Calculated properties

Crystal, Case, Method, Remark, ⁶⁷Zn NQCC (C_Q) [MHz]
amorphous InGaZnO4 quenched at 3 K/ps, "Zn atom (bonded to 4 O; 2.04 Å from the defect) at an O vacancy (charge 0; the missing O was bonded to 2 In and 1 Zn; nearest metals In at 1.8 Å, In at 1.9 Å, Zn at 2.0 Å, Ga at 3.0 Å and Zn at 3.4 Å)", HSE06 on r2SCAN geometries, such values missed their lab check; a learned potential made the glass, 28.1